{"compound": "m-hafnium(IV) oxide", "system": "F–F complex (F_O–F_i), charge +1, spin 1/2, on the O site with 3 Hf at a mean 2.08 Å, about C1 symmetry, nucleus: Hf with 7 O at 2.05 to 2.24 Å, 3.06 Å from the atom with the most spin", "method": "DD-PBE0 on HSE06 geometries", "remark": "a lower, rearranged state exists; the isotropic part lacks core polarization", "¹⁷⁷Hf isotropic hyperfine parameter a_iso [MHz]": -6.22, "dipolar ¹⁷⁷Hf hyperfine coupling constant T (A∥ = a_iso + 2T) [MHz]": -0.18}